Computed values

Calculations on the (010) surface of B2Ir2Tb (#70) (thickness t = 4.6 Å) with PBEsol yield a mean density of states in a window of roughly ±0.2 eV centred on E_F of 1.938 states/eV per atom, a spin polarisation in the vicinity of the Fermi level of -67.58 % and a largest single-site spin moment (m_max) of 5.732 Bohr magnetons. With PBEsol, we obtain for a thin (110)-oriented layer of Ag8ScZn2 (film thickness ~8 Å, plane indexed on the ordered lattice, Cd replacing the outermost Ag atoms) a mean density of states in a window of roughly ±0.2 eV centred on E_F of 0.454 states/eV per atom. Calculations on the (100) surface of C2NZr6 (#136) (thickness t = 10.8 Å) with HISS yield a mean density of states in a window of roughly ±0.2 eV centred on E_F of 0.448 states/eV per atom. With r2SCAN+SOC, we obtain for the (10-10) surface of Sc2Au4ZnGa (R-3m) (4.0 Å film) a mean density of states in a window of roughly ±0.2 eV centred on E_F of 0.564 states/eV per atom.